Calculated properties

At the r2SCAN shifted to the HSE06 gap level, AlSmO₃ in Pnma shows a RI at 589 nm (along a) of 1.98, a n_b(589 nm) of 1.96 and a refractive index at 589 nm for light polarized along c of 2.00.

According to HSE, KZn4(PO4)3 in Pccn has a computed min. direct gap of 5.56 eV and a computed E_g (with SOC) of 5.56 eV.

At the r2SCAN+U+rVV10 level, PdFe₂RbCl₈ in C2/m shows an electron m* (∥ b) of 2.9 mₑ and a m_e*[100] of 13 mₑ.

At the r²SCAN level, TiSbP₃O₁₂ in R3c shows a m_n* parallel to the (001) plane of 3.0 mₑ and a c-axis electron effective mass of 2.8 mₑ.

At the r²SCAN level, ZnZr8N4 in I4/m shows a volume of 16.2 Å³ per atom.

According to r²SCAN, KBS₃ in P2₁/c has an E above hull of 12 meV/atom, a crystal binding energy relative to isolated atoms of 4.01 eV per atom and a density ρ of 2.15 g/cm³.

According to r2SCAN shifted to the HSE06 gap, GaCu₂DySr₂O₇ in Ima2 (remark: 4f levels left out) has a photon energy at which the direct absorption coefficient reaches 1 μm⁻¹ of 3.50 eV, a computed absorption onset energy minus bandgap of 0.71 eV, a photon energy at which the direct absorption coefficient reaches 10 μm⁻¹ of 3.55 eV, an α_dir(589 nm) of 0.00 per μm and an ideal solar cell efficiency for a 0.5 μm thick absorber with direct absorption only of 1.0 %.

At the r2SCAN+U shifted to the HSE06 gap level, UIn₂NaBr₆ in R3 shows an index of refraction at 589 nm for light polarized perpendicular to the c-axis of 2.04 and a refractive index at 589 nm for light polarized along c of 2.02.